DFT results

| compound | case | method | remark | energy of the crystal that it was cut from relative to the bulk monoclinic (P21/c) phase [meV per cation] |
|---|---|---|---|---|
| a free-standing (011) film of 7 cation layers cut from non-polar orthorhombic (Pbcn) ZrO2 | indexed on a 5.0 × 5.6 × 5.2 Å cell, bare | LDA on r²SCAN+rVV10 geometries | not checked against measurements | 198.1 |
| isolated slab with 3 metal-atom layers built from bulk ferroelectric Pca21 HfO2 in the (011) orientation | bulk polarization along c, pristine surfaces, named by the polarization of the unrelaxed slab | LDA on r²SCAN+rVV10 geometries | not checked against measurements | 48.6 |
| isolated slab with 2 metal-atom layers built from bulk ferroelectric Pca21 Hf0.5Zr0.5O2 in the (001) orientation | polar c axis, alternating Hf/Zr planes, 1 × (F⁻ added to the positive face, O → F on the negative face) per 26 Å² surface cell | one-shot HSE06 on r²SCAN+rVV10 orbitals and geometries | not checked against measurements | 66.7 |